We ran r2SCAN+rVV10 on the ligand transfer F* + TiCl4 → Cl* + TiFCl3, which hands Cl to a top Sn atom (originally bonded to 6 F; already with 2 Cl in place of as many F) on SnF4(001) facet (1.65 nm² slab cell) and found that its interatomic Cl-Sn distance in the activated complex (bond made by the reaction) is 2.46 Å, its interatomic Ti-F distance in the activated complex (bond made by the reaction) is 2.14 Å, its r(Ti-Cl) at the TS, bond broken is 2.93 Å, its F-Sn interatomic distance at the saddle point, shorter of two bonds the reaction breaks is 2.03 Å, its F-Sn distance at the transition state, a bond that the reaction breaks, longer of two is 3.37 Å and its lower bound for the TS imaginary mode (magnitude) is 59 1/cm.